Calculated properties

DD-PBE0 on HSE06 geometries gives C_Si-F_i in silicon-I (charge 0, spin 1/2, about Cs symmetry, nucleus: Si with 4 Si at 2.35 to 2.41 Å, 4.17 Å from the atom with the most spin, mean of 2 alike) (remark: this charge is never the stable one; probably depends on the cell's size; the isotropic part lacks core polarization) an isotropic ²⁹Si hyperfine parameter A_iso of -28.2 MHz and an anisotropic ²⁹Si hyperfine constant b (A∥ = a + 2b) of -0.28 MHz.